compound, space group, system, method, remark, result
HfZrO4, Pc, "Y-on-Zr substitution, μ_tot(q = 0) = 1 μB, μ_tot(q = -1) = 0 μB", HSE06 hybrid DFT, the same atoms are lower as another defect, configuration coordinate displacement ΔQ for the 0/-1 transition 3.01 amu^½ Å; maximum displacement of any atom between the q = 0 and q = -1 geometries 0.17 Å
amorphous In-Ga-Zn oxide (In:Ga:Zn = 1:3:6), -, "O atom (neighbours Zn at 1.90 Å (which has 4 O), Zn at 1.92 Å (4 O), Zn at 1.96 Å (4 O), Zn at 2.34 Å (4 O); 2.35 Å from the defect) at an O vacancy (charge 0; the missing O was bonded to 1 Ga and 3 Zn; nearest metals Zn at 1.5 Å, Ga at 1.6 Å, Zn at 2.0 Å, Zn at 2.7 Å and Zn at 3.5 Å)", LAK on r2SCAN geometries, such values missed their lab check; a learned potential made the glass, C_Q(¹⁷O) 1.65 MHz; quadrupolar asymmetry parameter ηQ 0.49
post-reaction complex for the gas-phase silyl transfer Al(CH3)2Cl + Si2Cl6 → Al(SiCl3)(CH3)2 + SiCl4, -, in the singlet electronic state, ωB97X-D3(BJ), -, r_Al–Cl (bond cleaved in the reaction) 2.61 Å; Mayer bond order for the aluminum–chlorine bond that undergoes cleavage in the reaction 0.27; Si···Si separation for the bond broken by the reaction 4.54 Å; Mayer index for the Si–Si bond that undergoes scission 0.00; Al–Si distance (bond formed in the reaction) 2.45 Å; Mayer bond order of the Al–Si bond formed in the reaction 0.79
alpha-Al2O3, R-3c, "vanadium-on-Al substitution, q = +2, defect density 1×10²⁰ cm⁻³, without phonon-carrier scattering, orientational average", HSE06 (partly with r2SCAN force constants) + T-matrix and Boltzmann transport, the same calculation in r2SCAN missed its lab check on dopants that give free carriers; the defect's scattering is probably a little low, LTC at 300 K with the defect modelled solely by changes in interatomic force constants 32.6 W/m-K
reaction WH2Cp2* + O* → WH2(Cp)* + cyclo[CH(O)CHCHCHCH]* on W(110), -, -, harmonic transition-state theory on optB88-vdW//rev-vdW-DF2, "the same calculation in rev-vdW-DF2 missed its lab check on barriers; an adsorbate's ring lies on the surface, and has nearly left its metal; the saddle is only one stage's, and another may be higher; a lower path, on which other bonds change too, may exist; DFT didn't follow the whole path", "log10 of the forward rate constant in s⁻¹ at 200 °C, per site at unit coverages -11.3; log10 of the forward rate constant in s⁻¹ at 300 °C, per site at unit coverages -7.2; log10 of the forward rate constant in s⁻¹ at 400 °C, per site at unit coverages -4.3"
a-InZnO (In:Zn = 5:1), -, "O atom (bonded to 3 In and 1 Zn; 3.84 Å from the defect) at two interstitial H from a split H2 (charge 0; as one H on metal and a hydroxyl; the metals nearest to either H are In at 1.8 Å, Zn at 2.3 Å, Zn at 2.4 Å, In at 2.8 Å and In at 2.8 Å)", HSE06 on r2SCAN geometries, "such values missed their lab check; a learned potential made the glass; the sign means little, as η is near 1", C_Q(¹⁷O) -4.27 MHz
additional manganese atom in the amorphous Si2N2O matrix, -, "energetically preferred site of each cell, arithmetic mean over cells", PBEsol on r2SCAN geometries, not checked against measurements; a learned potential made the glass; the guest binds to a flaw of the glass in some cells; this method may prefer other sites, trap level Et − Ev (+1/0) 1.20 eV
ZnInGaO4, R3m, "Co on In's site, ordered model, charge +1, 1 unpaired electron, no free-carrier scattering, 1e20 defects/cm³, averaged over directions", PBEsol (partly with r2SCAN force constants) + T-matrix and Boltzmann transport, "the same calculation in r2SCAN missed its lab check on dopants that give free carriers; leaves out scattering by the defect's spin or reorientation; the change in the bonds probably reaches beyond the atoms calculated; the real, disordered material conducts heat much less well; sensitive to a small gap between the defect's levels", phonon thermal conductivity at 300 K with the defect's mass mismatch but unchanged force constants 21.9 W/m-K